formula & space group & system & functional & remark & theoretical band gap [eV] & experiment \\
\hline
SiPCl & Ima2 & at 1 GPa & HSE06@PBE & - & 2.11 & - \\
Hf2ZrTiO8 & Cmmm & - & r2SCAN & - & 3.00 & - \\
WSe2 & - & 2D sheet & rev-vdW-DF2 & - & 0.00 & - \\
Co2SSb2O & #6 & +1.5% biaxial strain in the (010) plane & LDA & - & 0.00 & - \\
W3Mn3Pt2 & P-6m2 & - & PBEsol & - & 0.00 & - \\
ZrSi3O8 & C2 & - & RPBE & - & 5.47 & - \\
CuGaW2O8 & C2/c & on the lattice of CuInW2O8 & PBE & - & 0.74 & - \\
wurtzite ZnO & P63mc & -2.4% biaxial strain in the (0001) plane & HSE06@PBE & - & 2.56 & unstrained ZnO (P63mc): band gap = 3.35 eV (300 K) \\
ordered W0.25Mo0.75S2 & #187 & - & HSE06@PBE & - & 1.38 & - \\
Hf2TiCN2 & #107 & - & LDA (VWN) & - & 0.00 & - \\
HfSnS4 & #164 & +0.8% biaxial strain in the (0001) plane & HSE06@PBE & - & 1.76 & - \\
ordered Hf0.5Ti0.5Se2 & - & 2D sheet & r2SCAN & doubtful: so small a gap may close between the k-points & 0.02 & - \\
InGa5P3As3 & #6 & -4.5% uniaxial strain along [100], other dimensions held & HSE06@PBE & - & 1.46 & - \\
In2SbBi & #115 & - & PBE & - & 0.00 & - \\
ZrMoS4 & P-6m2 & +3% biaxial strain in the (0001) plane & rev-vdW-DF2 & - & 0.00 & - \\
Cu2AsF & #115 & - & r2SCAN+D3(BJ) & - & 0.00 & - \\